1. TiSnPb2O6 (space group R3m), neutral antisite tin on the lead sublattice (site 1 of 2), 30-atom cell, from the pure elements: revPBE defect formation energy 0.41 eV
2. tetragonal Fe2B (space group I4/mcm), (101) surface, 6.4 Å film: PBEsol vacuum work function 4.41 eV [measured: Fe2B (I4/mcm): work function 3.3 eV]